DFT results

compound, symmetry, case, method, net unpaired spin on all hafnium atoms combined [electrons], net unpaired spin on all nitrogen atoms combined [electrons], net unpaired spin on all oxygen atoms combined [electrons]
monoclinic HfO2, P21/c, "interstitial N, charge +2, spin 1/2, about C1 symmetry", DD-PBE0 on HSE06 geometries, 0.01, 0.67, 0.31